Task: estimate the WC result for a K-for-La substitution (6-fold site) in La₃RuTe₂ (I4/mmm) (substitution level 1/15).
Answer: mean density of states in a window of roughly ±0.4 eV centred on E_F 0.451 states/eV per atom

Task: estimate the optB86b-vdW result for Ti substituting for Hf (site 1 of 2) in Hf4TaSe10 (P-1) (1 in 8).
Answer: mean density of states in a window of roughly ±0.4 eV centred on E_F 0.324 states/eV per atom

Task: estimate the rev-vdW-DF2 result for SnGe₃S₄Se₂Te₂ (Cm).
Answer: mean density of states in a window of roughly ±0.4 eV centred on E_F 0.351 states/eV per atom

Task: estimate the DFT-HSE06 result for a neutral Hf vacancy in HfZrNi4 (F-43m) (24-atom cell).
Answer: mean density of states in a window of roughly ±0.4 eV centred on E_F 0.559 states/eV per atom

Q: What does rVV10 give for PdTe (R3̄m)?
A: The mean density of states in a window of roughly ±0.4 eV centred on E_F is 0.564 states/eV per atom.

Q: What does HSE06+D3(BJ) give for TaMo₃SSe₇ (P3m1)?
A: The mean density of states in a window of roughly ±0.4 eV centred on E_F is 0.157 states/eV per atom.

Task: estimate the OFR2 result for a neutral Au-site vacancy in Hf₂ZrIrAu₂Al₃ (Amm2) (36-site supercell).
Answer: mean density of states in a window of roughly ±0.4 eV centred on E_F 0.563 states/eV per atom

Task: estimate the DFT (LDA) result for Ge substituting for Al in MoAl (Fd-3m) (1 in 16) (remark: doubtful: the average over energy may be far from the value at the Fermi level itself, and can even change the other way).
Answer: mean density of states in a window of roughly ±0.4 eV centred on E_F 0.377 states/eV per atom

Q: What does DFT (LDA) give for a neutral Pd-site vacancy in Y₃Pd₂Si₃ (P2₁/m) (32-site supercell)?
A: The mean density of states in a window of roughly ±0.4 eV centred on E_F is 0.500 states/eV per atom.

Q: What does BEEF-vdW give for Nb₁₄WRh (Cmmm)?
A: The mean density of states in a window of roughly ±0.4 eV centred on E_F is 1.098 states/eV per atom.

Q: What does DFT-HSE06 give for a Cl-for-P substitution in LaRhP (I4₁md) (substitution level 1/10)?
A: The mean density of states in a window of roughly ±0.4 eV centred on E_F is 0.387 states/eV per atom.

Task: estimate the DFT-HSE06 result for the neutral Ir self-interstitial in Y₂IrNi₃As₄ (P4̄m2) (30-site supercell) (remark: doubtful: a label or description may not fit the structure that was computed).
Answer: mean density of states in a window of roughly ±0.4 eV centred on E_F 0.298 states/eV per atom

Task: estimate the HISS result for PdAu₂In (P4/mmm).
Answer: mean density of states in a window of roughly ±0.4 eV centred on E_F 0.317 states/eV per atom

Q: What does DFT-r2SCAN give for a Ti-for-Zr substitution in ZrWN₂ (P6̄m2) (substitution level 1/8)?
A: The mean density of states in a window of roughly ±0.4 eV centred on E_F is 0.371 states/eV per atom.

Task: estimate the DFT (LDA) result for Sc₂WRh₉ (P4/mmm).
Answer: mean density of states in a window of roughly ±0.4 eV centred on E_F 0.900 states/eV per atom

Q: What does vdW-DF-C09 give for a Ni-for-Ru substitution in Y₂RuCo (P4/mmm) (substitution level 1/8)?
A: The mean density of states in a window of roughly ±0.4 eV centred on E_F is 0.820 states/eV per atom.

Task: estimate the DFT-HSE06 result for Hf3TiC2S2 (P3m1).
Answer: mean density of states in a window of roughly ±0.4 eV centred on E_F 0.189 states/eV per atom

Task: estimate the GAM result for neutral interstitial N in Sc₆ZnAl₅ (Cmmm) (36-site supercell).
Answer: mean density of states in a window of roughly ±0.4 eV centred on E_F 0.487 states/eV per atom

Q: What does TM give for an As-for-Ge substitution in Ta₆AlGe (Pm3̄) (substitution level 1/4)?
A: The mean density of states in a window of roughly ±0.4 eV centred on E_F is 1.022 states/eV per atom.

Q: What does WC give for TaNbRu₆ (P4/mmm)?
A: The mean density of states in a window of roughly ±0.4 eV centred on E_F is 1.117 states/eV per atom.

Q: What does DFT-HSE06 give for TiSn₃S₄Te₄ (C2/m)?
A: The mean density of states in a window of roughly ±0.4 eV centred on E_F is 0.252 states/eV per atom.

Q: What does DFT-r2SCAN give for a neutral P-site vacancy (next to 1 Al and 3 In) in InAl₅N₃P₃ (P3m1) (48-site supercell)?
A: The mean density of states in a window of roughly ±0.4 eV centred on E_F is 0.079 states/eV per atom.

Q: What does DFT-r2SCAN give for a neutral Zn-on-Rh antisite in Sc2Rh4ZnGa (P4/mmm) (32-atom cell)?
A: The mean density of states in a window of roughly ±0.4 eV centred on E_F is 0.265 states/eV per atom.

Task: estimate the optB88-vdW result for a Ti-for-vanadium substitution in NiV₂S₄ (P1̄) (substitution level 1/10).
Answer: mean density of states in a window of roughly ±0.4 eV centred on E_F 0.732 states/eV per atom

Q: What does SOGGA11 give for an In-for-Al substitution in LaRhAl₄Si₂ (P4/mmm) (substitution level 1/16)?
A: The mean density of states in a window of roughly ±0.4 eV centred on E_F is 0.316 states/eV per atom.

Q: What does DFT-HSE06 give for Zr₃Co₈In (P3m1)?
A: The mean density of states in a window of roughly ±0.4 eV centred on E_F is 0.416 states/eV per atom, the spin polarization near E_F is 1.86 % and the largest atomic spin magnetic moment is 2.070 μB.

Q: What does DFT-PBEsol give for a Nb-for-Ti substitution in Ti₃Ir₂In₃ (P6̄2m) (substitution level 1/9)?
A: The mean density of states in a window of roughly ±0.4 eV centred on E_F is 0.549 states/eV per atom.

Task: estimate the DFT-PBEsol result for a Cu-for-Co substitution in CoNi (R3̄m) (x_Cu = 25%).
Answer: mean density of states in a window of roughly ±0.4 eV centred on E_F 1.188 states/eV per atom, spin polarization near E_F -57.78 %, total spin moment m_s of the cell 7.042 μB and largest atomic spin magnetic moment 1.652 μB

Task: estimate the HISS result for neutral Sb on the Pt site (site 2 of 5) in SrPt₅Sb (P1̄) (42-site supercell).
Answer: mean density of states in a window of roughly ±0.4 eV centred on E_F 0.410 states/eV per atom

Task: estimate the DFT-PBEsol result for a Hg-for-Al substitution (next to 8 Al and 4 Nb) in Ti₂TaNbAl₁₂ (P4/mmm) (x_Hg = 2.08%).
Answer: mean density of states in a window of roughly ±0.4 eV centred on E_F 0.332 states/eV per atom

Q: What does r2SCAN+SOC give for Y substituting for La (next to 4 Pd and 8 Si) in La2PdSi3 (Fmmm) (1 in 8)?
A: The mean density of states in a window of roughly ±0.4 eV centred on E_F is 0.419 states/eV per atom.

Q: What does DFT-PBEsol give for a neutral Al-on-Ni antisite in NiAgCu4Al2 (R3m) (32-atom cell)?
A: The mean density of states in a window of roughly ±0.4 eV centred on E_F is 0.307 states/eV per atom.